{"formula": "Mo6 W1", "sg": "I4/mmm", "case": "(0 0 1) surface plane, 11.0 Å film", "xc": "r²SCAN", "density of states within about 0.2 eV of the Fermi energy [states/eV per atom]": 0.838}
{"formula": "N1 Si1 Zr3", "sg": "Cmcm", "case": "(1 0 0) surface plane, 5.1 Å film", "xc": "HSEsol", "density of states within about 0.2 eV of the Fermi energy [states/eV per atom]": 0.522}
{"formula": "Ca5Ga", "sg": "P4/mmm", "case": "(110) surface, 7.9 Å film", "xc": "r²SCAN", "density of states within about 0.2 eV of the Fermi energy [states/eV per atom]": 0.934}
{"formula": "NbAu2", "sg": "I4/mmm", "case": "(001) surface, 12.1 Å film", "xc": "GGA-PBEsol", "remark": "doubtful", "density of states within about 0.2 eV of the Fermi energy [states/eV per atom]": 0.747}
{"formula": "N3 Sc2 Zr2", "case": "thin (001)-oriented layer, about 11 Å thick (on the ordered crystal's own axes)", "xc": "HSE", "density of states within about 0.2 eV of the Fermi energy [states/eV per atom]": 0.384}
{"formula": "Ge3 Mg1 Sr1", "sg": "Cmcm", "case": "(1 1 0) surface plane, 8.5 Å film", "xc": "HSE", "density of states within about 0.2 eV of the Fermi energy [states/eV per atom]": 0.228}
{"formula": "Ag5F6", "sg": "C2/m", "case": "(010) surface, 9.7 Å film", "xc": "HSE", "density of states within about 0.2 eV of the Fermi energy [states/eV per atom]": 0.335}
{"formula": "B3 W2", "sg": "Imm2", "case": "(1 0 0) surface plane, 6.1 Å film", "xc": "r2SCAN+SOC", "density of states within about 0.2 eV of the Fermi energy [states/eV per atom]": 0.270}